{"compound": "Ta3TiC2Sn2", "space_group": "P3m1, No. 156", "system": "(11-20) face, 8.0 Å film", "method": "HSE", "calculated band gap Eg [eV]": 0.0}
{"compound": "CdS", "space_group": "Cm, No. 8", "system": "mercury dopant on a cadmium site (site 6 of 6), 1 in 18", "method": "r²SCAN", "substitution energy [eV]": 1.2}
{"compound": "M-carbon (C)", "space_group": "C2/m", "system": "neutral C vacancy (site 3 of 4), 32-atom cell, from the pure elements", "method": "AM05", "remark": "doubtful: it includes the strain energy of another functional's geometry", "formation enthalpy [eV]": 6.0}
{"compound": "MgZrCo2", "space_group": "Fm-3m, No. 225", "method": "HSE", "calculated band gap Eg [eV]": 0.0}
{"compound": "L12 TaCo3", "space_group": "Pm-3m, No. 221", "system": "yttrium dopant on a tantalum site, 1 in 8", "method": "r²SCAN", "substitution energy [eV]": 2.1}
{"compound": "Pd2PtSn2", "space_group": "Cmc21, No. 36", "method": "GGA-PBEsol", "E_f [eV atom⁻¹]": -0.5}
{"compound": "TiTaMo2", "space_group": "P4/mmm", "method": "MS-PBEl", "average DOS within approximately ±0.4 eV of the Fermi level [states/eV per atom]": 1.192}
{"compound": "Sr2Zn2In5Ga", "space_group": "Amm2, No. 38", "method": "PET-OMat-S (machine-learned potential)", "mean atomic volume [A^3/atom]": 26}
{"compound": "YScGa", "space_group": "P4/nmm", "system": "(100) surface, 6.4 Å film", "method": "HSE", "calculated band gap Eg [eV]": 0.0}
{"compound": "Ru4Co", "space_group": "R-3m, No. 166", "system": "(0001) face, 10.6 Å film", "method": "PET-OMat-S (machine-learned potential)", "surface formation energy [J m⁻²]": 2.2}
{"compound": "AgTeCl2F4", "space_group": "I4/mmm", "method": "GGA-PBEsol", "E_f [eV atom⁻¹]": -1.4}
{"compound": "MnPt3Cu", "space_group": "Cmcm, No. 63", "system": "(001) face, 5.8 Å film", "method": "r²SCAN", "remark": "not the ground state", "surface formation energy [J m⁻²]": 2.1}
{"compound": "CdAl4Sb4S", "space_group": "R3m, No. 160", "method": "HSE", "calculated direct gap Eg,dir [eV]": 1.345}
{"compound": "WRu6Al5", "space_group": "Cmmm, No. 65", "method": "GGA-PBEsol", "average DOS within approximately ±0.4 eV of the Fermi level [states/eV per atom]": 0.536}
{"compound": "SrZn2InGa", "space_group": "I4mm", "system": "neutral Zn-on-Sr antisite, 25-atom cell", "method": "HSE", "average DOS within approximately ±0.4 eV of the Fermi level [states/eV per atom]": 0.304}
{"compound": "Cs4Rb4TeSe3", "space_group": "I4mm, No. 107", "method": "GW (G0W0@HSE06)", "calculated band gap Eg [eV]": 3.4}